Computed values

We ran HSE06 on interstitial Co in zinc-blende BP [F-43m] and found that its nearest-neighbour distance dNN of Co (neighbour: B), charge 0 is 2.02 Å and its nearest-neighbour distance dNN of Co (neighbour: B), charge -1 is 2.01 Å.